WHfS<sub>4</sub> (#156) was studied in rev-vdW-DF2, where its density of electronic states g(E) within roughly 0.2 eV on either side of the Fermi level equals 0.279 states/eV per atom.
Co<sub>2</sub>YSi<sub>2</sub> (#139) (in the Co<sub>2</sub>HfSi<sub>2</sub> lattice) was studied in GGA-PBE, where its density of electronic states g(E) within roughly 0.2 eV on either side of the Fermi level equals 0.463 states/eV per atom, its Drude ħω_p (rms average over x, y and z) equals 4.051 eV, its intraband plasma energy for polarisation parallel to the basal plane equals 3.374 eV, its c-axis unscreened plasma energy equals 5.144 eV, its direction-averaged ρλ equals 14.38 10⁻¹⁶ Ω m² and its product of resistivity and electron mean free path in the ab plane equals 18.17 10⁻¹⁶ Ω m².
Within SCAN, Ge<sub>2</sub>Sn (#164) is found to have a density of electronic states g(E) within roughly 0.2 eV on either side of the Fermi level of 0.151 states/eV per atom.
CuMgO₂ (P6̄m2) was studied in r2SCAN+D4 (remark: doubtful: a missing or small moment may come from starting with too little spin, or none), where its density of electronic states g(E) within roughly 0.2 eV on either side of the Fermi level equals 0.426 states/eV per atom and its avg. Fermi velocity v<sub>F</sub> equals 2.983 10⁵ m/s.
MgGeSi<sub>2</sub>P<sub>4</sub> (#82) was studied in AM05, where its density of electronic states g(E) within roughly 0.2 eV on either side of the Fermi level equals 0.204 states/eV per atom.
Nb6RhPt (P4/mmm) was studied in r²SCAN, where its density of electronic states g(E) within roughly 0.2 eV on either side of the Fermi level equals 0.904 states/eV per atom.
Within TPSS, HfSi<sub>4</sub>C<sub>3</sub>Ge<sub>2</sub> (#119) (-3% axial strain in the [001] direction) is found to have a density of electronic states g(E) within roughly 0.2 eV on either side of the Fermi level of 0.270 states/eV per atom.
Within GGA-PBEsol, PdAl (#221) (in the PdIn lattice) is found to have a density of electronic states g(E) within roughly 0.2 eV on either side of the Fermi level of 0.371 states/eV per atom and an avg. Fermi velocity v<sub>F</sub> of 9.225 10⁵ m/s.
Within GGA-PBE, CoMo3 (Immm) (on the lattice of WMo3) is found to have a density of electronic states g(E) within roughly 0.2 eV on either side of the Fermi level of 1.010 states/eV per atom, an avg. Fermi velocity v<sub>F</sub> of 3.744 10⁵ m/s, a degree of spin polarisation around E<sub>F</sub> of -5.70 % and a maximum site-projected spin moment of 1.489 μB.
Within GGA-PBEsol, InAlBi2 (Pmmm) is found to have a density of electronic states g(E) within roughly 0.2 eV on either side of the Fermi level of 0.446 states/eV per atom and an avg. Fermi velocity v<sub>F</sub> of 9.682 10⁵ m/s.
δ2-MoN (pressure: 7.5 GPa) was studied in r2SCAN+rVV10, where its density of electronic states g(E) within roughly 0.2 eV on either side of the Fermi level equals 0.442 states/eV per atom and its avg. Fermi velocity v<sub>F</sub> equals 7.323 10⁵ m/s.
SnGe (#194) was studied in GGA-PBEsol, where its density of electronic states g(E) within roughly 0.2 eV on either side of the Fermi level equals 0.510 states/eV per atom, its avg. Fermi velocity v<sub>F</sub> equals 9.848 10⁵ m/s, its polycrystalline shear modulus in the Voigt-Reuss-Hill approximation equals 13.31 GPa, its Hill-averaged Young's modulus equals 36.86 GPa, its energy relative to wurtzite equals 100.9 meV atom⁻¹ and its ν (Hill average) equals 0.384.
PbSi3C2Ge2 (Amm2) (at 10 GPa) was studied in GGA-PBEsol, where its density of electronic states g(E) within roughly 0.2 eV on either side of the Fermi level equals 0.228 states/eV per atom.
Within rVV10, PdTaNbSe6 (Cm) (+0.75% biaxial strain in the (001) plane) is found to have a density of electronic states g(E) within roughly 0.2 eV on either side of the Fermi level of 0.164 states/eV per atom, a strain energy of 0.799 meV atom⁻¹ and an avg. in-plane stress (+ = tension) of 0.720 GPa.
Ga<sub>3</sub>P<sub>2</sub>As (#164) (in the In<sub>3</sub>P<sub>2</sub>As lattice) was studied in WC, where its density of electronic states g(E) within roughly 0.2 eV on either side of the Fermi level equals 0.548 states/eV per atom.
Within DFT-LDA, Pb<sub>2</sub>TeS (#69) is found to have a density of electronic states g(E) within roughly 0.2 eV on either side of the Fermi level of 0.303 states/eV per atom.